When La5AgTi2O7S5 [Pnma] is calculated with r²SCAN shifted to the HSE06 gap, the computed E_onset − Eg is 0.15 eV, the photon energy at which the direct absorption coefficient reaches 10 μm⁻¹ is 3.41 eV, the direct absorption coefficient at 589 nm is 0.00 per μm and the photovoltaic efficiency limit of a 0.5 μm film from direct optical transitions is 6.0 %.

We ran r²SCAN+rVV10 on NaBeInCl4 [P21/m] and found that its atomic volume is 24 A^3/atom.

When Sr4In3Ge [Pmm2] is calculated with DFT-r2SCAN, the 4d-projected local density of states at the Fermi level per eV per strontium atom is 0.21, the 5s-projected local density of states at the Fermi level per eV per indium atom is 0.011, the 5p-projected local density of states at the Fermi level per eV per indium atom is 0.35, the 4s-projected local density of states at the Fermi level per eV per germanium atom is 0.001 and the 4p-projected local density of states at the Fermi level per eV per germanium atom is 0.16.

We ran r²SCAN+rVV10 on MoTe2 (molybdenum(IV) telluride) [C2/m] and found that its interband part of Im ε(ω) at a photon energy of 3 eV is 17 and its interband part of Im ε(ω) at a photon energy of 5 eV is 11.

When BaZnOSe [P3m1] is calculated with DFT-r2SCAN, the G is 22.5 GPa, the modulus of elasticity is 59.5 GPa, the Poisson's ratio is 0.32, the mass density is 5.39 g/cm^3, the B is 55.8 GPa and the Ranganathan–Ostoja-Starzewski anisotropy index is 1.4.

When FeScIrO6 [P-31c] is calculated with r²SCAN+U, the hydrostatic pressure coefficient of the energy gap is -8.3 meV/GPa, the computed dE_g/d ln V is 1.45 eV, the computed logarithmic volume derivative of the minimum direct bandgap is 1.27 eV, the log-log slope of magnetic moment versus volume is 0.28 and the B is 176 GPa.

When C10H8N14Zn [P-1] is calculated with r²SCAN+rVV10, the G is 6.6 GPa, the modulus of elasticity is 17.4 GPa, the Poisson's ratio is 0.32, the mass density is 1.82 g/cm^3, the B is 15.5 GPa and the Ranganathan–Ostoja-Starzewski anisotropy index is 1.3.

When MgCd2TeO6 [P21/c] is calculated with DFT-HSE06, the computed bandgap energy is 3.4 eV.

We ran DFT-r2SCAN on La2Ir5Ge3 [Ibam] and found that its formation energy is -0.7 eV atom⁻¹.

We ran DFT-r2SCAN on AlSiP [R3m] and found that its elastic constant C11 is 171 GPa, its elastic constant C12 is 56.5 GPa, its elastic constant C13 is 40.7 GPa, its elastic constant C33 is 197 GPa, its elastic constant C44 is 45.4 GPa and its elastic constant C14 is 3.8 GPa.

We ran DFT-r2SCAN on ScRhCuSn [F-43m] and found that its scandium 3d occupation number per atom is 1.9, its band center ε_3d − EF of occupied Sc states is -2.41 eV, its rhodium 4d occupation number per atom is 8.5, its band center ε_4d − EF of occupied Rh states is -2.52 eV, its copper 3d occupation number per atom is 9.7 and its band center ε_3d − EF of occupied Cu states is -3.45 eV.

We ran r²SCAN+rVV10 on KLiTe2 [Pnma] and found that its Bader volume averaged over K sites is 22.1 Å^3, its Bader volume averaged over Li sites is 4.2 Å^3 and its Bader volume averaged over Te sites is 50.5 Å^3.

We ran r²SCAN+rVV10 on Cs3Cu2I5 [Pnma] and found that its E_above_hull is 0.0 meV/atom, its cohesive energy is 2.95 eV atom⁻¹, its mass density is 4.67 g/cm^3 and its E_form (SOC) is -1.150 eV atom⁻¹.

We ran DFT-r2SCAN on La5Ni2In [I4/mcm] and found that its Bader volume averaged over La sites is 27.6 Å^3, its Bader volume averaged over Ni sites is 24.7 Å^3 and its Bader volume averaged over In sites is 40.1 Å^3.

When CrMoO3 [R-3] is calculated with r²SCAN+U, the elastic constant C15 is 17.4 GPa.

When Nb3Se2S4 [P3m1] is calculated with r²SCAN+rVV10, the niobium 4d occupation number per atom is 4.0, the selenium 4p occupation number per atom is 4.3, the band center ε_4p − EF of occupied Se states is -2.86 eV, the sulfur 3p occupation number per atom is 4.4 and the band center ε_3p − EF of occupied S states is -3.17 eV.